When PdCoIr2Si2 (P3m1) (-3% biaxial strain in the (0001) plane, other dimensions held) is calculated with HSEsol, the computed Eg is 0.00 eV. When SnCo2Pd5 (I4/mmm) is calculated with HSE06, the computed Eg is 0.00 eV. We ran r2SCAN on Pt2Zn (Fd-3m) and found that its density of states within about 0.2 eV of the Fermi energy is 0.873 states/eV per atom. We ran LDA+SOC on ordered Zr0.5Ti0.5S2 (I-4) and found that its computed Eg is 1.45 eV. We ran MS-B86bl on AlRu5Nb2 (Pmmm) and found that its computed Eg is 0.00 eV. We ran HSE06 on scandium(III) oxide (Pbca) and found that its computed Eg is 5.71 eV. In the lab, Sc2O3 (Ia-3) shows a band gap of 5.9 eV (single crystal). We ran r2SCAN+rVV10 on Sn3WS2Se6 (P3m1) and found that its density of states within about 0.4 eV of the Fermi energy is 0.198 states/eV per atom. We ran PBEsol on Fe6HfGe6 (P6/mmm) (-2.4% biaxial strain in the (10-10) plane) (remark: doubtful) and found that its strain energy per atom is 17.52 meV per atom. When scandium orthotantalate (Cmmm) (-2% uniaxial strain along [010]) is calculated with LDA, the computed direct band gap is 2.522 eV. When AlCu5AgRh (Pmm2) is calculated with N12, the density of states within about 0.2 eV of the Fermi energy is 0.390 states/eV per atom. When FeRu2LaO6 (R3) (-1.2% biaxial strain in the (0001) plane) is calculated with PBEsol, the computed Eg is 0.00 eV. When Ni2In-type MnFeGe (P63/mmc) is calculated with PBEsol, the ΔHf is -0.14 eV per atom.